{"compound": "TaV2SiC4", "space_group": "P3m1", "system": "-1% biaxial strain in the (10-10) plane", "method": "r2SCAN+SOC", "average DOS within approximately ±0.2 eV of the Fermi level [states/eV per atom]": 0.570, "E_strain [meV atom⁻¹]": 2.819, "mean biaxial stress (tension positive) [GPa]": -3.925}
{"compound": "Mg3TlN", "space_group": "Pm-3m", "method": "PET-OMAD-S (machine-learned potential)", "longitudinal sound velocity vl (polycrystalline) [km s⁻¹]": 4.658, "transverse sound velocity vt of the polycrystalline aggregate [km s⁻¹]": 2.628, "Debye temperature derived from elastic moduli [K]": 341.2}
{"compound": "ScGaN2", "space_group": "Cm", "system": "+2% uniaxial strain along [010], other dimensions held", "method": "r2SCAN", "remark": "without LO-TO splitting", "highest-frequency Γ mode without LO–TO splitting [cm^-1]": 686}
{"compound": "ordered Sr0.5Ca0.5Mg2AlSn", "space_group": "Amm2", "method": "r2SCAN", "atomic volume [Å³/atom]": 26.0}
{"compound": "CsAlSe2", "space_group": "Ama2", "method": "PBEsol", "atomic volume [Å³/atom]": 37.2}
{"compound": "GeSiC", "space_group": "P3m1", "method": "LDA", "atomic volume [Å³/atom]": 13.4}
{"compound": "CdHgZn5S7", "space_group": "R3m", "method": "r2SCAN", "lattice parameter a [Å]": 3.895, "c-axis lattice parameter [Å]": 67.74, "mass density [g/cc]": 4.839, "average nearest-neighbor distance [Å]": 2.356}
{"compound": "Pd2AgAu", "space_group": "P2/m", "method": "LDA", "average DOS within approximately ±0.2 eV of the Fermi level [states/eV per atom]": 0.576, "mean carrier speed at the Fermi energy [10⁵ m/s]": 4.874, "GH [GPa]": 57.90, "Hill Young's modulus EH [GPa]": 158.1, "Voigt-Reuss-Hill Poisson ratio ν_VRH": 0.366, "longitudinal sound velocity vl (polycrystalline) [km s⁻¹]": 4.388}